1. RbFe(HPO3)2 [P63mc]: r2SCAN+U atomic volume 13.2 Å³ per atom